First-principles data

interstitial O in non-crystalline In-Ga oxide of metal ratio In:Ga = 2:1, site that forms a peroxide in charge state 0, with one O bonded to In at 2.26 and 2.35 Å and the other to Ga at 1.93 Å and In at 2.21 and 2.40 Å; DD-PBE0 (remark: a learned potential made the glass; not checked against measurements, and a related check on crystals missed; a single hole may be bound too weakly; one site in one model; includes a lasting rearrangement of the glass); transition level below conduction band (-1/-2) 1.68 eV; transition level above valence band (-1/-2) 1.66 eV
gas-phase fragmentation of TiCl3(NSi2H6) into separated NSi2H6⁺ (isomerized) and TiCl3⁻ ions by inelastic electron scattering; B2GP-PLYP-D3(BJ)//ωB97X-D3(BJ) (remark: not checked against measurements); thermochemical threshold energy at 0 K 7.81 eV
bare W(110), reaction Hf(NMe2)4 → C8H23HfN4* + H* (by C-H scission; Hf(NMe2)4 = tetrakis(dimethylamido)hafnium) at a full inhibitor layer of trimethoxy(propyl)silane (bound by Si(nPr)(OMe)3 → SiC5H13O2* + CH2O* + ½ H2; 2.0 per nm²), 1.48 nm² cell; r²SCAN+rVV10 (remark: an unconfirmed saddle; the inhibitors move aside, over an unknown barrier); Bader charge of the reacting W atom at the transition state 0.27 e; Bader charge of the reacting C atom at the transition state 0.22 e; Bader charge of the reacting H atom at the transition state -0.23 e
pristine hexagonal La2O3(0001), surface O atom (bonded to 6 La; 2.1 Å below the surface's top heavy atom; one of 9 alike); r²SCAN ΔSCF on r²SCAN+rVV10 geometries (remark: its lab check passed, but had no case like this; a little less sure, as it converged slowly); core-level O 1s binding energy (from the vacuum level, calibrated to one measured line) 532.89 eV
gas-phase proton-transfer reaction SiH3N(CH3)2 + HI → SiH2IN(CH3)2 + H2; CCSD(T)//ωB97X-D3(BJ) (remark: the same calculation in ωB97M-V missed its lab check on activation energies; its basis overbinds saddles with such heavy atoms, so the barrier is probably too low); activation enthalpy at 298 K (from separated reactants, singlet path) 110.3 kJ/mol
pyrite PtP2; optB88-vdW//rev-vdW-DF2 (remark: not checked against measurements); formation energy (from solid Pt and black phosphorus) -0.69 eV/atom
c-Ge (Fd-3m) containing 1.4×10²¹ Tl atoms per cm³ on lattice sites (3.12 at.%), periodic dopants in the neutral charge state, undoped r2SCAN lattice vectors, spin-orbit effects omitted, bottom of the conduction band taken at L; LAK on r²SCAN geometries (remark: not checked against measurements); number of free holes per dopant 1
c-Si, Zn at an interstitial site (Zn_i), charge +1, spin 1/2, about Td symmetry, nucleus: Si with 4 Si at 2.35 to 2.36 Å, 4.54 Å from the atom with the most spin, mean of 12 alike; PBEsol on HSE06 geometries (remark: probably depends on the cell's size); net spin on the atom (in its Voronoi cell) 0.010 electrons
non-polar orthorhombic (Pbcn) HfO2 with Co on 6.25% of the cation sites and compensating vacancies on 3.12% of the O sites, stress-free, one quasi-random Hf30Co2O62 cell; HSE06 on r²SCAN+rVV10 geometries (remark: not checked against measurements); calculated band gap (counting any defect levels) 4.05 eV
Ce-doped m-Hf0.5Zr0.5O2 (P21/c), 3.12 cat% Ce, fully relaxed, single Zr16Hf15CeO64 SQS; r²SCAN+rVV10; effective coordination number of O 3.4; mean bond length of O 2.139 Å
melt-quenched amorphous InGaZnO4 (quench rate 270 K/ps), O vacancy (charge +1; the missing O was bonded to 1 In, 1 Ga and 2 Zn; nearest metals Ga at 1.9 Å, In at 2.2 Å, Zn at 2.4 Å, Zn at 2.6 Å and Ga at 3.4 Å); r2SCAN meta-GGA (remark: not checked against measurements; a learned potential made the glass; this form is never the stable one in HSE06); standard deviation of the whole ESR pattern from In, Ga and H hyperfine splittings 91.3 mT; standard deviation of the whole ESR pattern from In, Ga and H hyperfine splittings (without the nucleus that adds most) 39.3 mT; participation ratio of the spin (as a share of a cell of about 170 atoms) 0.039
amorphous In-Ga-Zn-O (In:Ga:Zn = 5:1:6), O atom (neighbours Ga at 1.86 Å (which has 4 O), Zn at 1.99 Å (4 O), Zn at 1.99 Å (4 O), In at 2.24 Å (6 O)), melt-quench model no. 3, without defects, 1 eV smearing, energy calibration from the experimental ZnO peak position; LAK with a full core hole on r²SCAN geometries (remark: not checked against measurements; a learned potential made the glass); peak cross-section of the O K-edge absorption (1st of 3 peaks) 0.92 Mb; peak cross-section of the O K-edge absorption (2nd of 3 peaks) 0.87 Mb; peak cross-section of the O K-edge absorption (3rd of 3 peaks) 0.41 Mb
Cl⁻ production by DEA to gas-phase CoClBr2 with CoBr2 as the neutral fragment; PBE0-D3(BJ)//ωB97X-D3(BJ) (remark: not checked against measurements); thermochemical threshold energy at 0 K -1.52 eV
alpha-GeSe in Pnma, Zn substitutional on Ge (ZnGe), chemical potentials referenced to the elemental phases; rev-vdW-DF2 with HSE06 band edges (remark: not checked against measurements); formation energy with Fermi level in mid gap -0.09 eV; most stable charge with Fermi level in mid gap 0.00 e
gas-phase reaction [GeBr2]2 → 2 GeBr2; a collision-limit estimate on PBE0-D3(BJ) (remark: not checked against measurements); log10 of an upper bound on the high-pressure rate constant in s⁻¹ (200 °C) 8.9; log10 of an upper bound on the high-pressure rate constant in s⁻¹ (300 °C) 10.6; log10 of an upper bound on the high-pressure rate constant in s⁻¹ (400 °C) 11.8
single Pb adatom on suspended graphene with a six-atom vacancy formed by removing one hexagonal ring; RPBE on r²SCAN+rVV10 geometries (remark: not checked against measurements; assumes that the spin changes freely; leaving the opening costs more); barrier to pass through the sheet from where it lands 0.01 eV
gaseous OsBr3, name: osmium tribromide; r²SCAN-D4//ωB97X-D3(BJ) (remark: not checked against measurements); vertical ionization energy 8.64 eV; adiabatic ionization energy 8.20 eV; vertical electron affinity 2.50 eV; adiabatic electron affinity 2.82 eV; anion vertical detachment energy 3.43 eV
α-Al2O3 in R-3c, defect pair of an O-site vacancy and a C substitutional on O (VO–CO), most stable configuration of each charge state; HSE06 hybrid DFT (remark: not checked against measurements); lowest principal value of the elastic dipole (positive if it expands the crystal) (charge 0) 2.1 eV; middle principal value of the elastic dipole (positive if it expands the crystal) (charge 0) 17.9 eV; highest principal value of the elastic dipole (positive if it expands the crystal) (charge 0) 19.0 eV
polar orthorhombic (Pca21) HfO2 with Al on 6.25% of the cation sites and compensating vacancies on 1.56% of the O sites, (001) film at +2% biaxial strain, one quasi-random Hf30Al2O63 cell; r²SCAN+rVV10; volume per cation site 33.81 Å³; mean polar displacement of the anions from their fluorite sites 0.216 Å; mean in-plane stress (positive if tensile) 7.7 GPa
amorphous InZnO_x (In/Zn = 2/1), O atom (bonded to 1 In and 3 Zn; 3.61 Å from the defect) at an O vacancy holding two H (charge +2; as one H on metal and a hydroxyl; the missing O was bonded to 2 In and 2 Zn; nearest metals In at 2.0 Å, Zn at 2.1 Å, In at 2.7 Å, Zn at 3.3 Å and Zn at 3.4 Å); LAK on r²SCAN geometries (remark: such values missed their lab check; a learned potential made the glass); quadrupole coupling C_Q of ¹⁷O 2.43 MHz
cubic Ir in Fm-3m, stretched along [111] with all other stress components relaxed to a constant 2 GPa hydrostatic tension, stress and strain in excess of their hydrostatic values; r2SCAN meta-GGA; strain enthalpy (at 1% tensile strain) 2.9 meV/atom; strain enthalpy (at 2.5% tensile strain) 17.0 meV/atom; strain enthalpy (at 5% tensile strain) 63.4 meV/atom
tetragonal (P42/nmc) ZrO2 with Sc on 6.25% of the cation sites and compensating vacancies on 1.56% of the O sites, clamped to the polar phase's (001) plane at -1% biaxial strain, in its own lowest orientation, one quasi-random Zr30Sc2O63 cell; HSE06 on r²SCAN+rVV10 geometries (remark: not checked against measurements); calculated band gap (counting any defect levels) 5.55 eV
Rh(111) with Pt in a quarter of its top layer; r²SCAN+rVV10 (remark: the slab's magnetism may be an artefact; the added element's arrangement is assumed); work function 5.33 eV
gaseous Zr(NH2), name: amidozirconium; ωB97M-V//ωB97X-D3(BJ) (remark: not checked against measurements; a ground state's spin is unsure; not a one-electron transition, so may not be a spectrum's first strong band); vertical electron affinity 0.33 eV
SiHCl* → SiCl* + H* on the Si-terminated NiSi2(111) surface; harmonic transition-state theory on rev-vdW-DF2 (remark: this method missed its lab check on barriers); log10 of the forward rate constant in s⁻¹ (200 °C) 9.6; log10 of the forward rate constant in s⁻¹ (300 °C) 10.2; log10 of the forward rate constant in s⁻¹ (400 °C) 10.6; log10 of the backward rate constant in s⁻¹ (300 °C, per site at unit coverages) 10.0
amorphous InZnO_x (In/Zn = 5/1), O atom (bonded to 2 In and 2 Zn; 2.74 Å from the defect) at an O vacancy (charge +2; the missing O was bonded to 4 In and 1 Zn; nearest metals Zn at 2.2 Å, In at 2.5 Å, In at 2.6 Å, In at 2.7 Å and In at 2.8 Å); r2SCAN meta-GGA (remark: not checked against measurements; a learned potential made the glass; without the cell's charged background, about 0.2 eV higher per unit of positive charge; with the core hole its sign may differ); initial-state O 1s binding-energy shift (relative to its element's mean in the defect-free film) 0.44 eV; initial-state O 1s binding-energy shift (relative to the same atom without the defect) 0.56 eV
H interstitial in amorphous In-Ga-Zn-O (In:Ga:Zn = 5:1:3), N = 168 atoms, sample 6; HSE06 hybrid DFT (remark: a learned potential made the glass; the activation energy is too high, to judge by measurements); long-range migration barrier from the deepest site (charge +1) 1.52 eV
gas-phase reaction BeEt2 → BeEt + Et; a collision-limit estimate on ωB97M(2)//PBE0-D3(BJ) (remark: not checked against measurements); log10 of an upper bound on the high-pressure rate constant in s⁻¹ (200 °C) -20.5; log10 of an upper bound on the high-pressure rate constant in s⁻¹ (300 °C) -13.5; log10 of an upper bound on the high-pressure rate constant in s⁻¹ (400 °C) -8.6
the gas-phase reaction Al(CH3CH(CH3)O)I2 → Al(CH3CH(CH3)O)I + I; a collision-limit estimate on CCSD(T)//PBE0-D3(BJ) with Lindemann falloff (remark: not checked against measurements); log10 of an upper bound on the rate constant in s⁻¹ (300 °C, in 100 Pa of N2) -13.7
hexagonal SiC in P6_3mc, C-site B impurity at the basal 90° Shockley partial dislocation with Si core, 4H polytype, Burgers vector 1/3⟨1-100⟩, line along ⟨11-20⟩, glide plane (0001), core structure: glide set, with the single-period reconstruction, one defect per 12.3 Å of line; HSE06 on r²SCAN geometries (remark: the same calculation in r2SCAN missed its lab check in Si); binding energy to the dislocation (positive if they attract, Fermi level 0.76 eV above the valence band) 2.53 eV; binding energy to the dislocation (positive if they attract, Fermi level 2.61 eV above the valence band) 0.97 eV
Si substituting for Al at the Σ3 (112)[1-10] symmetric tilt grain boundary in CsCl-type NiAl, one solute atom per 0.80 nm²; DFT (PBEsol) (remark: not checked against measurements); segregation energy from a substitutional site in bulk NiAl (negative if bound) (most stable site) -0.09 eV
elementary step cyclo[CH2CH2CH2CH2CH2]* → cyclo[CH2CH2CH2CH2CH]* + H* over Si-terminated MoSi2(112) (tetragonal phase); optB88-vdW//rev-vdW-DF2 (remark: not checked against measurements); reaction energy (each species adsorbed separately) -0.80 eV